Calculated properties

Crystal & Space group & System & Functional & Remark & Result \\
\hline
3C-SiC & F-43m & Al on Si's site next to C on Si's site, 3C polytype, charge -1, Cs symmetry, local vibrational mode: the 3rd highest of 4, in a phonon gap & DFT (r2SCAN) & - & fraction of the mode's kinetic energy on one C atom 1.70 Å from the defect C (larger fraction of 2 such atoms) 0.23; fraction of the mode's kinetic energy on a C atom 1.70 Å from the defect C (smaller fraction of 2 such atoms) 0.20; E$_{kin}$(atom)/E$_{kin}$(mode) for one C at 1.68 Å from the defect C 0.19; kinetic energy distribution (KED) fraction for the C atom in the defect 0.14 \\
wurtzite GaN & P63mc & B on Ga's site next to a vacancy of Ga, charge 0, C1 symmetry, local vibrational mode: the 5th highest of 6, in a phonon gap & DFT (r2SCAN) & the ground state's spin is unsure & kinetic energy distribution (KED) fraction for the B atom in the defect 0.23; normalized kinetic energy distribution (KED) weight in the mode for a neighboring N atom 1.59 Å away from the defect's B 0.23; normalized kinetic energy distribution (KED) weight in the mode for a neighboring N atom 1.67 Å away from the defect's B 0.13; kinetic energy distribution (KED) fraction for the more strongly contributing of 2 N atoms located 1.65 Å from the defect B 0.12; fraction of the mode's kinetic energy on an N atom 1.65 Å from the defect's B (smaller fraction of 2 such atoms) 0.09; angle between the c axis and the displacement of the defect B atom 49 deg \\